Simulation summary

Formula & Symmetry & Functional & Heat of formation [eV atom⁻¹] \\
\hline
CsMgAgTe2 & Cmme & PBEsol & -0.72 \\
Sr2IrRhN2 & Pmmm & PET-OMat-S (machine-learned potential) & -0.62 \\
ordered La3As1.5P0.5 & Cm & MACE-MPA-0 (machine-learned potential) & -1.19 \\
Ge2P2Te5 & P-3m1 & LDA & 0.03 \\
HfTiNi2Si8 & P2/m & LDA & -0.42 \\
CdHg4Zn3Te8 & P3m1 & PBEsol & -0.24 \\
Cd2HgZnTe4 & Pmm2 & r²SCAN+rVV10 & -0.42 \\
MgPb2Sn2Te5 & Imm2 & PBEsol & -0.42 \\